Computed values

Cd4O3(OH)2 in P-3m1 by r²SCAN+D4 -> εs 13